First-principles data

* orthorhombic Ce₃NiPt₂Pb₂Sn [Amm2]: r2SCAN 5d orbital population per Ce atom (occupied states) 2.2, occupied Ce 5d band centre relative to EF -2.75 eV, 4f orbital population per Ce atom (occupied states) 1.2, occupied Ce 4f band centre relative to EF -0.38 eV, 3d orbital population per Ni atom (occupied states) 8.9, occupied Ni 3d band centre relative to EF -1.88 eV
* triclinic AgNi(O₂)₂ [P1̄]: r²SCAN+U second-order elastic constant C24 -4.8 GPa, second-order elastic constant C25 -4.0 GPa, second-order elastic constant C26 -5.4 GPa, second-order elastic constant C34 -3.1 GPa, second-order elastic constant C35 1.7 GPa, second-order elastic constant C36 4.3 GPa